When the (01$\bar{1}$5) face of rhombohedral BaNi$_{2}$(AsO$_{4}$)$_{2}$ (R$\bar{3}$) (O-terminated, with O beneath) is calculated with r2SCAN+U, the outer atoms move out from slab middle (O) is 0.04 Å.

We ran r²SCAN on the (110) face of ullmannite-type PdSbS (S-terminated, with Pd$_{2}$SbS beneath) and found that its outer atoms move out from slab middle (S) is -0.05 Å.